Calculated properties

compound; symmetry; system; theory; result
MgSnGe2O4; Cm; -; rev-vdW-DF2; "a-axis lattice constant 4.749 angstrom; lattice parameter b 4.425 angstrom; c lattice constant 10.74 angstrom; ρ 5.256 g/cm^3; average nearest-neighbor distance 1.973 angstrom; cell angle beta (conventional cell) 99.49 degrees"
Fe₃Nb₄O₁₂F₂; R3̄m; -; PBE+U; "a-axis lattice constant 7.408 angstrom; c lattice constant 17.77 angstrom"
TaNb₂TiCo₈; P3m1; +1% uniaxial strain along [0001]; GGA-PBE; "a-axis lattice constant 4.741 angstrom; c lattice constant 7.779 angstrom; ρ 9.718 g/cm^3; average nearest-neighbor distance 2.489 angstrom; min. Ti–1NN distance 2.772 angstrom; distance from titanium to the furthest atom in its first coordination sphere 2.903 angstrom"
ordered Ge₀.₅Si₀.₅O₂; P2₁; +2% biaxial strain in the (001) plane; LDA; "a-axis lattice constant 4.991 angstrom; lattice parameter b 5.018 angstrom; c lattice constant 6.879 angstrom; ρ 3.175 g/cm^3; average nearest-neighbor distance 1.657 angstrom; min. O–1NN distance 1.612 angstrom"